First-principles data

Compound; Symmetry; Method; Formation energy per atom [eV per atom]
tetragonal Mg(BF4)Br; P42/ncm; DFT-r2SCAN; -2.94
hexagonal MnCoAs; P63/mmc; DFT-r2SCAN; -0.14
NiFeO2(OH)2; Fdd2; DFT-r2SCAN; -1.23
tetragonal Mo2MnSi2; P4/mbm; DFT-r2SCAN; -0.38
cubic LuPdZn2; F-43m; DFT-r2SCAN; -0.50
Y6Ni2Pb; Immm; DFT-r2SCAN; -0.37
hexagonal Cs3MnF5; P63/mcm; r2SCAN+U; -2.83
tetragonal LiPtAs; P4/nmm; DFT-r2SCAN; -0.52
orthorhombic KCoFeS2; C222; DFT-r2SCAN; -0.78
cubic ReFe4Ru7Ga4; P-43m; DFT-r2SCAN; -0.18
rhombohedral Pa2O4S; R-3m; r2SCAN+rVV10; -3.44
monoclinic TlGa4As2P3; C2; r2SCAN+rVV10; -0.35